## Hg5ZnSTe5 (P3m1, No. 156)
r2SCAN+rVV10 results
theoretical energy gap: 0.00 eV